Computed values

r²SCAN gives ScY5C4 (space group C2/m, monoclinic) an Y–neighbour distance averaged over the 3 closest atoms of 2.410 angstrom and a Sc–neighbour distance averaged over the 3 closest atoms of 2.530 angstrom.